formula	symmetry	case	theory	result
PbGeSi₆	P3m1	-	GFN1-xTB (tight binding)	bulk modulus B0 65 GPa
CaZrO₂S	P4/mmm	-	DFT (r2SCAN)	effective mass of electrons 0.47 m₀
PbB₂GeO₆	R-3	biaxial ε∥ = -0.5%, (0001) plane	DFT-PBE	strain energy 0.524 meV per atom; mean in-plane stress (negative in compression) -1.298 GPa
Fe-Co-Pd-Cu compound FeCoPdCu	Pmmm	-	DFT-PBEsol	calculated density 9.787 g/cm^3; average nearest-neighbor distance 2.519 angstrom; lattice constant a 3.493 angstrom; lattice parameter b 3.629 angstrom; unit-cell parameter c 3.811 angstrom; ⟨d⟩ from the Cu site to its 12 NNs 2.578 angstrom
Mg-Li compound MgLi₂	Fd-3m	biaxial ε∥ = -1%, (001) plane	DFT-PBEsol	atomic volume 19.5 Å^3/atom
ordered Ga₀.₂Al₀.₈Sb	I-4	-	PET-OMAD-S+D3(BJ) (machine-learned potential)	GH 29.25 GPa; aggregate Young's modulus Y (VRH) 74.68 GPa; elastic stiffness constant C11 88.25 GPa; elastic stiffness constant C12 36.01 GPa; elastic stiffness constant C13 42.86 GPa; elastic stiffness constant C33 81.81 GPa
CsCl-type AgLi	Pm-3m	-	PBE+D3(BJ)	heat of formation -0.24 eV per atom
GaAlInB₅N₈	Pm	-	DFT-PBEsol	atomic volume 8.2 Å^3/atom